Relaxed structures from a DFT study of interstitial B in GaAlSb2 (P-4m2)

They can include metastable forms and reference structures, such as a clean host or a free molecule. Learned potentials proposed many of the starting structures, and made any amorphous part.

A periodic cell (Al12BGa12Sb24, charge -1), relaxed in HSE06:
49
Lattice="-4.3383 -8.6766 -6.1288 4.3383 -8.6766 6.1288 -8.6766 4.3383 6.1288" pbc="T T T"
B -5.09 -8.668 -5.042
Sb -4.425 -6.62 -4.341
Al -2.166 -10.852 -2.99
Al -2.144 -6.466 -2.997
Al -6.629 -6.363 -2.903
Sb -2.216 -13.1 -1.57
Sb -6.573 -8.668 -1.551
Sb -2.189 -8.657 -1.519
Sb -2.255 -4.259 -1.526
Sb -6.582 -4.202 -1.434
Ga -0.071 -13.268 -0.021
Ga -0.026 -8.675 -0.003
Ga -4.398 -8.644 -0.034
Ga -0.092 -4.101 -0.01
Ga -8.769 -4.309 0.053
Ga -4.39 -4.286 0.061
Sb -0.134 -10.98 1.38
Sb -4.331 -10.84 1.435
Sb -0.146 -6.387 1.402
Sb -8.746 -6.521 1.518
Sb -4.391 -6.502 1.532
Sb -8.725 -2.101 1.498
Sb -4.306 -2.118 1.555
Sb -0.093 -2.046 1.773
Al -6.513 -10.821 2.925
Al -6.531 -2.132 3.037
Al -2.217 -10.739 3.075
Al -2.226 -6.635 3.091
Al -6.576 -6.545 3.058
Al -2.286 -2.3 3.232
Sb 1.822 -8.71 4.128
Sb -6.398 -13.049 4.356
Sb -6.561 -8.745 4.571
Sb -6.552 -4.343 4.551
Sb -6.577 0.029 4.595
Sb -1.898 -8.695 4.706
Sb -2.223 -4.478 4.666
Ga -4.253 -8.706 5.92
Ga -4.412 -4.403 6.133
Ga -0.018 -4.394 6.127
Ga -4.383 -0.003 6.105
Ga 1.491 -8.692 6.799
Sb -4.388 -6.613 7.574
Sb 0.078 -6.568 7.611
Sb -4.396 -2.188 7.593
Al -6.636 -6.632 8.974
Al -2.148 -6.607 9.039
Al -6.642 -2.101 8.992
Ga -4.495 -4.347 11.405

A periodic cell (Al12BGa12Sb24, net moment 1 μB), relaxed in DD-RSH-CAM:
49
Lattice="-4.3383 -8.6766 -6.1288 4.3383 -8.6766 6.1288 -8.6766 4.3383 6.1288" pbc="T T T"
Al -2.228 -10.851 -3.03
Al -6.505 -6.574 -3.017
Al -2.163 -6.56 -3.026
Sb -2.204 -13.044 -1.559
Sb -6.495 -4.301 -1.509
Sb -2.163 -4.317 -1.484
Sb -2.39 -8.76 -1.357
Ga -4.336 -6.435 -1.395
Sb -6.289 -8.767 -1.315
Ga -0.047 -8.724 -0.008
Ga -8.68 -4.345 0.008
B -4.333 -8.841 0.065
Ga -8.614 -8.679 0.056
Ga -4.328 -4.199 0.282
Sb -4.347 -10.729 1.363
Sb -4.373 -6.841 1.386
Sb 0.008 -15.195 1.503
Sb 0.003 -10.891 1.519
Sb 0.008 -6.544 1.502
Sb -8.662 -2.181 1.549
Sb 0 -2.152 1.51
Sb -8.718 -6.494 1.568
Sb -4.295 -1.955 1.653
Al -2.205 -10.857 2.995
Al -6.47 -10.84 3.001
Al -6.501 -6.562 3.014
Al -2.205 -6.586 2.979
Al 2.16 -10.872 3.057
Al 2.162 -6.54 3.057
Al -6.508 -2.155 3.1
Al -2.096 -2.161 3.134
Sb -6.473 -13.012 4.544
Sb -6.535 -4.378 4.546
Sb -2.209 -4.41 4.522
Sb -6.516 -8.703 4.572
Sb -2.179 -8.713 4.56
Sb 2.156 -8.706 4.576
Sb -6.454 0.006 4.62
Ga -8.697 -8.692 6.088
Ga -4.346 -8.692 6.121
Ga -0.012 -8.609 6.109
Ga -4.363 -4.365 6.105
Ga -0.039 -4.326 6.117
Ga -8.634 -0.007 6.149
Sb -4.337 -6.529 7.66
Sb 0.007 -6.489 7.661
Sb -4.346 -2.204 7.654
Al -2.16 -6.524 9.185
Ga -4.322 -4.339 12.206
